First-principles data

| compound | symmetry | theory | result |
|---|---|---|---|
| C6H8N2O3 | P-1 | r2SCAN+rVV10 | computed smallest direct band-gap energy Eg,dir 3.14 eV |
| Mo13O33 | P1 | hybrid DFT (HSE06) | computed smallest direct band-gap energy Eg,dir 0.64 eV |
| PtCoF6 | R-3 | GW (G0W0 from r2SCAN) | computed smallest direct band-gap energy Eg,dir 3.16 eV; computed band-gap energy (incl. SOC) 2.88 eV; abs(E_VBM↑ − E_VBM↓) 1.47 eV; CBM splitting between the two spin channels 0.05 eV; QP weight at the VBM 0.59; quasiparticle residue at the bottom of the conduction band 0.68 |
| PuSr2NaTe4 | P2/m | hybrid DFT (HSE06) | computed smallest direct band-gap energy Eg,dir 1.63 eV |
| LiH | Fm-3m | GW (G0W0 from r2SCAN) | computed smallest direct band-gap energy Eg,dir 5.51 eV; QP weight at the VBM 0.78; quasiparticle residue at the bottom of the conduction band 0.82 |
| Ag3F4 | I-42d | hybrid DFT (HSE06) | computed smallest direct band-gap energy Eg,dir 1.67 eV |
| Ba2FeO3F | P4/nmm | hybrid DFT (HSE06) | computed smallest direct band-gap energy Eg,dir 3.83 eV |
| ZnCdAsBr | R3m | hybrid DFT (HSE06) | computed smallest direct band-gap energy Eg,dir 0.37 eV; computed band-gap energy (incl. SOC) 0.26 eV; computed direct band gap with SOC 0.26 eV |